Calculated properties

According to optB88-vdW//rev-vdW-DF2, the reaction Ni(CH3N(CH3)CH2C(CH3)O)(dmap)* → Ni(dmap)* + CH3N(CH3)CH2C(CH3)O* on Ni(111) (dmap: 1-dimethylamino-2-propoxide) (remark: this method puts whole depositions too far uphill) has a ΔE_r (each adsorbed species calculated separately) of 0.16 eV.

According to PBEsol ΔSCF on r2SCAN+rVV10 geometries, an O atom (in C2H3O2; bonded to C; accepting an H bond from O) of reacted acetic acid (split into C2H3O2 (on Hf) and H (on O)) on bare non-crystalline HfO2 (adsorbed at a surface density of 0.84 × 10¹⁴ per cm²) (remark: not checked against measurements; one small patch, and a learned potential made the glass; other products may be lower) has an O 1s core-electron binding energy shift (ΔCEBE) relative to O bound to C in an isolated AcOH molecule of -1.22 eV.

At the HSE06 on r2SCAN geometries level, an In atom (bonded to 5 O; to 6 O without the defect; 3.03 Å from the defect) at an O vacancy with one H 3.5 Å away (charge -1; as H on metal; the missing O was bonded to 3 In and 1 Zn; the metals nearest to the vacant site are Zn at 1.5 Å, Zn at 1.7 Å, Zn at 1.8 Å, Zn at 2.4 Å and Zn at 3.2 Å) in amorphous InGaZnO4 (remark: such values missed their lab check, which had only other elements; a learned potential made the glass; metals trap two of the electrons, and in HSE06 such forms are almost never as stable as charge +1; includes a lasting rearrangement of the glass) shows a ¹¹⁵In quadrupole coupling C_Q (eQV_zz/h) of -267 MHz.

According to r2SCAN meta-GGA, a Ga atom (bonded to 4 O; 3.84 Å from the defect) at interstitial H (charge -1; as H on metal; nearest metals Zn at 1.6 Å, Zn at 1.7 Å, Zn at 2.8 Å, Ga at 3.0 Å and Zn at 3.1 Å) in amorphous Ga-Zn oxide (Ga:Zn = 2:1) (remark: such values missed their lab check; a learned potential made the glass; usually not the lowest form at this charge) has a gallium-71 quadrupolar coupling C_Q of 12.9 MHz and an asymmetry parameter of the nuclear quadrupole interaction of 0.40.

According to r2SCAN meta-GGA, La at an Ta site in a-Ta50C25N25 (site-averaged) (remark: not checked against measurements; a learned potential made the glass) has a substitution energy relative to bulk La and bulk Ta of 2.39 eV.

According to r2SCAN meta-GGA, an O atom (bonded to 1 In and 2 Ga; 2.91 Å from the defect) at an O vacancy (charge +2; the missing O was bonded to 3 In and 1 Ga; nearest metals In at 2.4 Å, In at 2.5 Å, Ga at 2.7 Å, In at 2.7 Å and Ga at 3.2 Å) in amorphous indium gallium oxide with an atomic In:Ga ratio of 1:1 (remark: such values missed their lab check; a learned potential made the glass; the structure isn't a minimum in HSE06) has a ¹⁷O NMR quadrupolar coupling parameter C_Q of 6.34 MHz and an asymmetry parameter of the nuclear quadrupole interaction of 0.20.

At the HSE06 (relaxed in HSE06) level, hydrogen-occupied oxygen vacancy (one H) in amorphous SnO2 (12 sampled electron trap sites, E_F at the CBM) (remark: a learned potential made the glass; not checked against measurements) shows a fraction of sites for which q = +1 is the stable charge state of 100 %.

At the HSE06 hybrid DFT level, an extra F atom at the dangling bond of a C atom bound to three Si atoms near the interface in model 2 of SiO2 on the (0001) and (000-1) faces of 4H-SiC (4H-SiC(000-1) C-face/SiO2, interface no. 2, 1.0 Å on the semiconductor side) (remark: one site in one model; the site was built around H, so may be tight; a lower structure may be missing; not checked against measurements) shows a binding energy of F relative to a free F atom (positive if bound), charge state 0 before and after binding of 3.47 eV, a binding energy relative to an isolated F atom (positive if bound) with the Fermi level at the 4H-SiC valence band maximum of 3.47 eV, a binding energy relative to an isolated F atom with the Fermi level at midgap of 4H-SiC (positive = bound) of 3.47 eV and an energy released on binding a free F atom with the Fermi level at the bottom of the 4H-SiC conduction band of 1.92 eV.

At the PBEsol + harmonic transition-state theory on rescaled r2SCAN geometries and vibrations level, He_i migration in Mo3Al (Pm-3n, No. 223) (remark: not checked against measurements; most of the impurity would be trapped at vacancies, so a measured diffusivity would be lower) shows a log₁₀ D (D in m²/s) at 100 °C of -9.8, a log₁₀ D (D in m²/s) at 400 °C of -8.4, a log₁₀ D (D in m²/s) at 800 °C of -7.8, a diffusion activation energy Q (from the slope of the Arrhenius plot at 400 °C) of 0.23 eV and a log₁₀ of the diffusivity prefactor in m²/s at 400 °C of -6.6.

At the r2SCAN+rVV10 level, the reaction SiH(NMe2)3 → SiH(NMe2)2* + NMe2* (dissociative adsorption) on bare Si(100), with buckled dimers (p(2×2)) (1.18 nm² cell) shows a μ_z(TS) − μ_z(initial surface) per cell with z pointing out of the surface of 1.16 e Å and a Hirshfeld charge Q_Hirsh (reacting N, TS) of -0.10 e.

At the r2SCAN+rVV10 level, one HF molecule in amorphous As2Se3 (at one cell's bottleneck, centred 2.24 Å from the nearest atom of the undisturbed glass, closest contact H to Se 2.04 Å) (remark: not checked against measurements; a learned potential made the glass; a lower path may be missing) shows a percolation barrier for permeation through the glass, measured from the free gas of 0.28 eV, a diffusion barrier (highest point on the lowest-barrier path through the glass, relative to the lowest-energy site) of 0.81 eV and a ZPVE contribution to the permeation energy barrier of 0.04 eV.

At the r2SCAN meta-GGA level, an O atom (bonded to 1 In and 2 Ga; 2.75 Å from the defect) at an O vacancy holding two H (charge 0; as two H on metals; the missing O was bonded to 3 Ga and 1 Zn; nearest metals Ga at 1.7 Å, Ga at 2.0 Å, Ga at 2.4 Å, Zn at 2.7 Å and Ga at 3.5 Å) in In-Ga-Zn oxide (amorphous, 1:4:1 metal atomic ratio) (remark: such values missed their lab check; a learned potential made the glass) shows a ¹⁷O NMR quadrupolar coupling parameter C_Q of 3.76 MHz and an asymmetry parameter of the nuclear quadrupole interaction of 0.78.

According to HSE06 ΔSCF on r2SCAN geometries, an O atom (neighbours Ga at 1.89 Å (which has 4 O), Ga at 1.92 Å (4 O), Ga at 1.96 Å (4 O); H at 2.20 Å; 1.86 Å from the defect) at an O vacancy holding one H (charge +1; as H on metal; the missing O was bonded to 3 Ga; nearest metals Ga at 1.8 Å, Ga at 1.9 Å, Ga at 2.2 Å, Ga at 3.6 Å and Ga at 3.8 Å) in amorphous indium gallium oxide with an atomic In:Ga ratio of 1:5 (remark: not checked against measurements; a learned potential made the glass; without the cell's charged background, about 0.2 eV higher per unit of positive charge) has an oxygen 1s core-level binding energy minus its mean value in the film without defects of 0.28 eV.

At the rev-vdW-DF2 level, the transition state for diffusion of S into the Al-terminated γ-TiAl(110) surface (indices of the four-atom cell, 1.5 S atoms/nm², between its most stable site up to 2.15 Å deep and that 2.15 to 5 Å deep) shows a h_S above the clean-surface top atomic plane of -4.72 Å, a d_min(S–Al) of 2.10 Å, a d_min(S–Ti) of 2.15 Å and a q_Bader(S) of -1.86 e.

At the rev-vdW-DF2 level, an antiparallel bilayer of GaSe-type AlTe midway between AbbA BaaB and AbbA CbbC stacking (anion positions in capital letters, lowest atomic plane first) (remark: not checked against measurements; sensitive to the choice of valence shells) shows a relative energy with respect to AbbA BaaB stacking of 17.63 meV per unit cell and a vertical distance between the nearest atomic planes of adjacent layers of 3.618 Å.

At the r2SCAN meta-GGA level, W segregant at the N-terminated Rh(111)/WC-type TaN(0001) coincidence interface (area per solute 1.00 nm², supercell with 16:13 surface cells, rotation angle 13.9°, in-plane strains in TaN of 1.5% and 1.5%) (remark: this method missed its lab check; an idealized interface, with no sites tried inside the TaN; the host has moments that may be an artifact; may not be fully relaxed; the fracture surfaces are metastable) shows a ΔW_sep per solute atom (Rice-Wang), solute on the TaN fracture surface, negative for embrittlement of 1.17 eV and a solute-induced change in the work of separation per unit area, with the solute left on the TaN fracture surface of 0.19 J/m².

At the rev-vdW-DF2 level, the reaction 2 WOCl4(g) + 3 H2(g) → W(s) + WO2Cl2(g) + 6 HCl(g) (remark: this method missed its lab check, putting depositions too far uphill) shows a ΔE_rxn (electronic) of 1.88 eV, a reaction free energy at 200 °C with each gas at 1 bar of 0.36 eV, a reaction free energy at 300 °C with each gas at 1 bar of 0.05 eV and a reaction free energy at 400 °C with each gas at 1 bar of -0.26 eV.

At the r2SCAN meta-GGA level, an extra S atom in amorphous TiSi (mean over cells, without zero-point energy) (remark: not checked against measurements; a site's energy may be too low, if the glass itself settled; a most stable site has a host atom moved to another place, and a lower one may have been missed; one hop may have a higher saddle; an unconverged hop may be higher; for H in metallic glasses such barriers are mostly above the measured ones; a learned potential made the glass) shows an activation energy for diffusion of 2.86 eV.

At the r2SCAN meta-GGA level, an O atom (bonded to 2 In and 1 Ga; 3.76 Å from the defect) at an O vacancy (charge 0; the missing O was bonded to 1 In, 1 Ga and 1 Zn; nearest metals Ga at 1.6 Å, In at 1.6 Å, Zn at 2.0 Å, In at 3.3 Å and Zn at 3.4 Å) in In-Ga-Zn oxide (amorphous, 2:1:2 metal atomic ratio) (remark: not checked against measurements; a learned potential made the glass; with the core hole its sign may differ) shows an initial-state O 1s core-level binding energy shift relative to the O average in the defect-free film of 0.12 eV and an O 1s binding energy shift without final-state effects, relative to the same atom in the absence of the defect of -0.22 eV.

At the HSE06 hybrid DFT level, an interstitial hydrogen atom neighboring a fluorine atom occupying an oxygen lattice site in wurtzite zinc oxide (P63mc, No. 186) (spin-polarized, total moment 1 μB at charge state +1 and 0 μB at charge state 0) (remark: one charge is never the lowest (negative U); the pair isn't bound at some charges) shows a generalised configuration coordinate offset ΔQ between the +1 and 0 charge states of 4.06 amu^½ Å and a maximum atomic displacement between charge states +1 and 0 of 0.69 Å.

According to DD-RSH-CAM, an antimony atom occupying an aluminum lattice site in magnesium aluminate spinel has a d_min(Sb–O), q = -3 of 2.32 Å, a magnitude of the Sb displacement from its lattice site for defect charge -3 of 0.10 Å, a d_min(Sb–O), q = -4 of 2.26 Å and a magnitude of the Sb displacement from its lattice site for defect charge -4 of 0.07 Å.

At the DD-PBE0 on HSE06 geometries level, Tc on Si's site in α-quartz SiO2 (P3221) (charge 0, spin 1/2, about C2 symmetry, nucleus: Si with 4 O at 1.61 to 1.62 Å, 3.16 Å from the atom with the most spin, mean of 2 alike) (remark: the ground state is unsure; the isotropic part lacks core polarization) shows a Si-29 contact hyperfine constant of -17.1 MHz and a ²⁹Si dipolar hyperfine coupling T (A∥ = a_iso + 2T) of -1.66 MHz.

According to RPBE on r2SCAN geometries, Ca migration by the vacancy mechanism in TaSi2 (P6222) (on Si's site, paired with a vacancy of Si) (remark: the same calculation in r2SCAN missed its lab check) has an E_a for diffusion at constant c_v of 0.61 eV.

At the HISS level, an iron atom occupying a hafnium lattice site in HZO (HfZrO4) (Pc, No. 7) (spin-polarized, total moment 6 μB at charge state 0 and 5 μB at charge state -1) (remark: the same atoms are lower as another defect; the spin is unsure; such values missed their lab check) shows a full width at half maximum of the emission band at 0 K for electron capture at charge 0 of 0.57 eV.

At the DFT (PBEsol) level, the solute element Al at the (111)-oriented free surface of cobalt (Co) (Fm-3m, No. 225) (fcc-site adsorption of atomic Al on the terrace, line density 1 per 7.3 Å of step, non-reconstructed (332) vicinal face with close-packed B steps (triangular risers), 11.3 Å terrace width) shows a μ(Al) of 0.0 μ_B.

According to r2SCAN meta-GGA, Al on C's site next to N on C's site in C (Fd-3m) (in its lowest form at each charge) has a P_min (q = -1, E_F at VBM), lowest principal value of the elastic dipole tensor P_ij (P > 0 for expansion) of 22.7 eV, an elastic dipole P_mid (intermediate eigenvalue, positive for outward expansion of the crystal), charge -1, E_F = VBM of 26.4 eV and a largest principal elastic dipole component, q = -1, Fermi level referenced to and set at the VBM (positive sign for lattice dilation) of 48.4 eV.

According to r2SCAN meta-GGA, an In atom (bonded to 6 O at 2.15 to 2.28 Å) in amorphous indium zinc oxide with an atomic In:Zn ratio of 5:1 (sample 4, generated by quenching, no defect introduced) (remark: such values missed their lab check, which had only other elements; a learned potential made the glass) has a ¹¹⁵In quadrupole coupling C_Q (eQV_zz/h) of -71 MHz and an asymmetry parameter of the nuclear quadrupole interaction of 0.83.

At the PBEsol on r2SCAN geometries level, vacancy-mediated migration of bismuth in tantalum (Ta) (Im-3m, No. 229) (on the Ta sublattice, in a pair with one Ta vacancy) (remark: not checked against measurements) shows a 3D migration barrier of 1.12 eV, a highest transition-state energy among the impurity hops, referenced to the ground-state impurity–vacancy complex of 0.42 eV and a solute–vacancy binding enthalpy at 0 K (positive when the pair is bound) of 0.69 eV.

According to r2SCAN on HSE06 geometries, a hafnium atom occupying an aluminum lattice site neighboring a carbon atom occupying a nitrogen lattice site in wurtzite aluminum nitride (charge +1, spin 1/2, about C3v symmetry, nucleus: N with 4 Al at 1.90 to 1.95 Å, 5.09 Å from the atom with the most spin) has a C_Q(¹⁴N) of 0.50 MHz and a local spin population from Voronoi analysis of 0.009 electrons.

According to ωB97M-V/SMD//B3LYP-D4, Si-O scission of Si(CH2OH)(OH)2-OSiH3 by H2O in pure water, modelling a low-k film or a silane-derived monolayer (pure water, 3 explicit water molecules added, via the associative pathway) (remark: this method missed its lab check) has a Gibbs free energy of association of the separated reactants into the reactant complex at 25 °C of 9.7 kJ mol⁻¹, a ΔG(INT) vs. separated reactants (adduct, 25 °C) of 81.2 kJ mol⁻¹ and a relative free energy of the product complex (PC) at 25 °C, with the sum of the isolated reactants set to zero of 25.5 kJ mol⁻¹.

At the r2SCAN+rVV10 level, a Cl atom (bonded to 2 Zr of the surface) of reacted SiMe2Cl2 (split into C2H6ClSi (on O and Zr) and Cl (on Zr)) on clean monoclinic ZrO2(-111) slab (adsorbed at a surface density of 0.75 × 10¹⁴ per cm²) (remark: other products may be lower) shows a min. Cl-Zr bond length (to surface) of 2.64 Å, a longest Cl–Zr(surf) bond length of 2.96 Å and a height above the topmost non-hydrogen atom of the adsorbate-free surface of 0.9 Å.

According to HSE06 hybrid DFT, an interstitial nickel atom in α-alumina (charge +1, spin 1/2, about Ci symmetry, nucleus: Ni with 6 O at 2.01 to 2.13 Å and 2 Al at 2.18 Å, part of the defect and with the most spin) (remark: transition-metal guests' couplings missed their lab check; much of the isotropic part may be the PAW potential's error; the orbital term is left out, and may be large) has a smallest-magnitude principal value of the ⁶¹Ni hyperfine tensor of -3.44 MHz, an intermediate-magnitude principal value of the ⁶¹Ni hyperfine tensor of -18.2 MHz, a ⁶¹Ni principal hyperfine coupling constant (largest in magnitude) of 265 MHz and a core spin-polarization part of the ⁶¹Ni Fermi contact interaction of 82.7 MHz.